Crystal; Space group; System; Theory; Remark; Result
RbMg4Sb3; P4/mmm; -; DFT-r2SCAN; -; cell volume per atom 31.4 Å3/atom
tetragonal ordered Au₂Te₀.₅Se₂.₅; I4/m; on the lattice of Ag4TeSe5; SevenNet-l3i5 (machine-learned potential); without LO-TO splitting; top zone-centre optical mode 170 cm⁻¹
hexagonal HfNbAsP; P6̄m2; -; DFT-HSE06; -; DOS within ~0.2 eV of E_F 0.365 states/eV per atom
Cs2RbAlF6; Fm-3m; -; DFT-PBEsol; -; "lowest zone-center optical phonon frequency (negative if imaginary) 45.83 cm⁻¹; average electronic part of the relative permittivity 2.296; mean long-wavelength refractive index 1.515; refractive index difference n_e − n_o 0.000"
tetragonal Lu₂CrO₆; I4̄2m; -; DFT-r2SCAN; -; average electron effective mass 1.53 m₀
orthorhombic PrCu₂B₂; Fmmm; -; PBEsol+U; -; "DOS within ~0.4 eV of E_F 0.323 states/eV per atom; spin polarisation in the vicinity of the Fermi level -2.89 %; maximum local spin moment 1.930 μB"
cubic VNi₃Se₄; P4̄3m; -; DFT-PBEsol; -; DOS within ~0.2 eV of E_F 1.194 states/eV per atom
monoclinic BaSrPb₄Te₆; C2/m; -2.4% uniaxial strain along [010]; DFT-PBEsol; -; "strain energy 2.554 meV/atom; uniaxial stress (+ tensile, − compressive) -0.953 GPa"
CaSnSSe; Pmm2; -; DFT-PBEsol; -; lowest zone-center optical phonon frequency (negative if imaginary) 35.99 cm⁻¹
orthorhombic TaPt₂; Cmcm; +0.75% uniaxial strain along [100]; DFT-HSE06; -; computed energy band gap 0.00 eV
orthorhombic BaSr₃SbBr₅; Imm2; -1.6% biaxial strain in the (010) plane; DFT-PBEsol; without LO-TO splitting; top zone-centre optical mode 160 cm⁻¹
orthorhombic MgCd₃STe₃; Amm2; -; DFT-PBEsol; -; lowest zone-center optical phonon frequency (negative if imaginary) 28.83 cm⁻¹